CaNi4AsP2 (P4/mmm), Se substituting for P, 1 in 8 by r2SCAN meta-GGA → substitution energy 0.6 eV